Calculated properties

We ran DFT-PBEsol on a neutral Ba-site vacancy in Ba₂Au₃Sn₄Ge (P4̄m2, no. 115) (calculated in a cell of 30 atoms) and found that its electronic DOS in a window of about ±0.4 eV centered on the Fermi energy is 0.410 states/eV per atom.
We ran r2SCAN+rVV10+SOC on a neutral Pd-site vacancy in Zr₃Pd₂Zn₇ (C2/m, no. 12) (calculated in a cell of 36 atoms) and found that its electronic DOS in a window of about ±0.4 eV centered on the Fermi energy is 0.757 states/eV per atom.
When neutral Ar at an interstitial site in Cs₂NaVI₆ (P3̄m1, no. 164) (calculated in a cell of 30 atoms) is calculated with r2SCAN+D3(BJ)-ATM (remark: doubtful: the cells may be in different spin or electronic states, so their differences needn't come from the stated change), the electronic DOS in a window of about ±0.4 eV centered on the Fermi energy is 0.109 states/eV per atom.
When As at the Sb position (4-fold site) in Sr₂Ag₄BiSb₃ (C222, no. 21) (1 out of 9) is calculated with optB88-vdW (remark: doubtful), the electronic DOS in a window of about ±0.4 eV centered on the Fermi energy is 0.249 states/eV per atom.
We ran DFT-HSE06 on a neutral C-site vacancy (site 4 of 5) in Ta₃TiVC₅ (R3m, no. 160) (calculated in a cell of 40 atoms) (remark: doubtful: the cells may differ in a second way, such as a distortion that only some of them made, so their differences needn't come from the stated change) and found that its electronic DOS in a window of about ±0.4 eV centered on the Fermi energy is 0.269 states/eV per atom.
When L12 TaRh₃ (Pm3̄m, no. 221) is calculated with BEEF-vdW, the electronic DOS in a window of about ±0.4 eV centered on the Fermi energy is 0.626 states/eV per atom.
When Fe₂CoPt₅Ni₄ (P1, no. 1) is calculated with DFT-r2SCAN, the electronic DOS in a window of about ±0.4 eV centered on the Fermi energy is 0.745 states/eV per atom, the DOS spin polarization near EF is -57.89 %, the max. atomic spin moment ms is 3.365 μB and the energy relative to the composition-weighted average of FePt₃Ni₂ and FeCo₃Ni₂ in their P1̄ forms is -9.738 meV per atom.
When a neutral Ba-site vacancy in Ba₂CuGa₃Al₄ (P4̄m2, no. 115) (calculated in a cell of 30 atoms) is calculated with DFT-HSE06, the electronic DOS in a window of about ±0.4 eV centered on the Fermi energy is 0.323 states/eV per atom.
We ran MS-B86bl on a neutral V vacancy in VCr3 (Cmcm) (32-atom cell) and found that its electronic DOS in a window of about ±0.4 eV centered on the Fermi energy is 0.733 states/eV per atom.
When neutral interstitial Ge in Sc₄InGeC₂ (P6̄m2, no. 187) (calculated in a cell of 32 atoms) is calculated with DFT-PBEsol, the electronic DOS in a window of about ±0.4 eV centered on the Fermi energy is 0.352 states/eV per atom.
We ran DFT-PBEsol on pyrochlore iridate Y₂Ir₂O₇ and found that its electronic DOS in a window of about ±0.4 eV centered on the Fermi energy is 0.424 states/eV per atom, its Hill shear modulus is 81.42 GPa, its VRH Young's modulus is 217.1 GPa, its elastic stiffness c11 is 333.7 GPa, its elastic stiffness c12 is 158.3 GPa and its elastic stiffness c44 is 77.51 GPa.
When In at the Ge position (3-fold site) in Ge₂SbSe₃ (P1̄, no. 2) (1 out of 12) is calculated with vdW-DF, the electronic DOS in a window of about ±0.4 eV centered on the Fermi energy is 0.244 states/eV per atom.
We ran DFT (LDA) on Zn at the Ga position in NiGaF₆ (R3̄, no. 148) (1 out of 4) and found that its electronic DOS in a window of about ±0.4 eV centered on the Fermi energy is 0.312 states/eV per atom, its DOS spin polarization near EF is 61.14 %, its net spin magnetization integrated over the cell is 3 μB and its max. atomic spin moment ms is 0.736 μB.
We ran DFT (LDA) on Nb₃V₂CN₄ (P3m1, no. 156) and found that its electronic DOS in a window of about ±0.4 eV centered on the Fermi energy is 0.409 states/eV per atom.
When Ga at the Sn position in K₂NbSnO₆ (Fm3̄m, no. 225) (1 out of 4) is calculated with DFT-HSE06, the electronic DOS in a window of about ±0.4 eV centered on the Fermi energy is 0.451 states/eV per atom.
We ran vdW-DF-cx on Sc at the Ca position (next to 12 Al, 3 Ba and 1 Ca) in BaCa₃Al₈ (P3m1, no. 156) (1 out of 9) and found that its electronic DOS in a window of about ±0.4 eV centered on the Fermi energy is 0.516 states/eV per atom.